DFT results

rev-vdW-DF2 run on amorphous HfO2 with a surface OH density of 6.7 nm⁻², band of the antisymmetric Hf-O stretch of OH bonded to two Hf (one mode per cell) at the reacting site before the step O-H* + O-HfCl3* → (O)2HfCl2* + HCl (earlier: HfCl4 binds at O-H and loses Cl as HCl), 1.2 nm² supercell (remark: not checked against measurements; one small patch, and a learned potential made the glass) finished: IR intensity per cell with the field normal to the surface = 31 km/mol